Crystal & Space group & Case & Method & Remark & Phonon thermal conductivity at room temperature and a defect density of 1 × 10²¹ cm⁻³ [W/(m K)] \\
\hline
4H-silicon carbide & P6_3mc & point defect Fe_i, 4H structure, charge state -2, orientationally averaged, electron-phonon scattering not included & r2SCAN + T-matrix and Boltzmann transport & this method missed its lab check on dopants that give free carriers; the defect's scattering is probably a little low; rough, as it's largely extrapolated to long waves & 78.0 \\